Calculated properties

| Compound | Space group | Case | Functional | Remark | Result |
|---|---|---|---|---|---|
| m-hafnium oxide | - | Sn–Zr complex (Sn_Hf–Zr_Hf), charge -1, spin 1/2, about C1 symmetry, nucleus: O with 3 Hf at 2.12 to 2.19 Å and 1 Sn at 2.31 Å, 2.31 Å from the atom with the most spin | HSE06 | this charge is never the stable one | a_iso(¹⁷O) -105 MHz; anisotropic ¹⁷O hyperfine coupling constant b (A∥ = a + 2b) -12.0 MHz; ¹⁷O quadrupole coupling constant -0.83 MHz; asymmetry parameter η 0.37; integrated spin magnetization in the atom's Voronoi volume 0.093 electrons; s-orbital spin population in the atom's PAW sphere 0.012 electrons |
| α-Al2O3 | R-3c | Mg on Al's site next to N on O's site, charge +3, spin 1/2, about C1 symmetry, nucleus: O with 3 Al at 1.83 to 1.90 Å and 1 Mg at 1.89 Å, 2.68 Å from the atom with the most spin | HSE06 | - | a_iso(¹⁷O) -2.33 MHz; anisotropic ¹⁷O hyperfine coupling constant b (A∥ = a + 2b) -1.99 MHz; ¹⁷O quadrupole coupling constant -2.29 MHz; asymmetry parameter η 0.77; integrated spin magnetization in the atom's Voronoi volume 0.009 electrons; integrated p spin density inside the atomic PAW sphere 0.008 electrons |
| monoclinic zirconia | P21/c | substitutional Ni on the Zr site (Ni_Zr), charge +2, spin 1, about C1 symmetry, nucleus: O with 3 Zr at 2.15 to 2.23 Å, 2.57 Å from the atom with the most spin | r²SCAN on HSE06 geometries | a lower, rearranged state exists; in a test radical the isotropic part was over 25% off the all-electron value | a_iso(¹⁷O) -44.9 MHz; anisotropic ¹⁷O hyperfine coupling constant b (A∥ = a + 2b) -54.9 MHz |